1. Sn2Ge2Te3Se, 2D sheet: PET-MAD-S 1.6 (machine-learned potential) mixing enthalpy ΔH_mix with respect to SnGeSe2 and SnGeTe2 in the same 2D structure 7.837 meV/atom